DFT results

InGaZnO₄ (amorphous), O atom (neighbours Ga at 1.81 Å (which has 4 O), Zn at 1.86 Å (3 O), Zn at 2.03 Å (4 O); 3.14 Å from the defect) at an O vacancy (charge 0; the missing O was bonded to 1 In, 1 Ga and 1 Zn; nearest metals In at 1.6 Å, Ga at 1.7 Å, Zn at 2.2 Å, Zn at 3.0 Å and Ga at 3.6 Å) / HSE06 ΔSCF on r2SCAN geometries (remark: not checked against measurements; a learned potential made the glass) / ΔBE(O 1s) relative to the O mean in the defect-free film -0.26 eV